Crystal	Symmetry	experimental value	Functional	Result
Cs5P5Se12	P-4, #81	optical gap 2.17 eV (approximate absorption edge)	HSE	computed band gap 2.2 eV
Y5Fe2Bi	I4/mcm, #140	-	r²SCAN	shear modulus 31.7 GPa; Young's modulus 79.6 GPa; Poisson ratio 0.26; density 5.99 g/cm³; hydrostatic bulk modulus 53.4 GPa; universal anisotropy index 0.42
Zn(H2PO2)2·H2O	P2_1/c, #14	-	r²SCAN	mean Bader basin volume (Zn) 8.7 Å³; mean Bader basin volume (H) 7.4 Å³; mean Bader basin volume (P) 4.8 Å³; mean Bader basin volume (O) 16.2 Å³
Pd2RhTe6	P-31m, #162	-	r²SCAN+rVV10	mean Bader basin volume (Pd) 18.3 Å³; mean Bader basin volume (Rh) 17.7 Å³; mean Bader basin volume (Te) 27.4 Å³